bixbyite indium oxide, vacant indium site, charge +1, spin 1, on the In site with 6 O at a mean 2.19 Å, about C1 symmetry, nucleus: In with 5 O at 2.10 to 2.19 Å, 4.58 Å from the atom with the most spin, mean of 2 alike | r2SCAN on HSE06 geometries (remark: a lower, rearranged state exists; the state is in doubt; the isotropic part lacks core polarization) | indium-115 isotropic HFC constant: -16.2 MHz | axial component of the ¹¹⁵In hyperfine tensor, (A∥ − a_iso)/2: 0.25 MHz
IGZO (space group P2/m), zinc antisite on the gallium site adjacent to magnesium on the zinc site, Ga and Zn ordered in rows, charge 0, spin 1/2, about C1 symmetry, nucleus: In with 6 O at 2.16 to 2.21 Å, 4.61 Å from the atom with the most spin | PBEsol on HSE06 geometries (remark: the isotropic part lacks core polarization) | indium-115 isotropic HFC constant: -7.25 MHz | axial component of the ¹¹⁵In hyperfine tensor, (A∥ − a_iso)/2: 0.38 MHz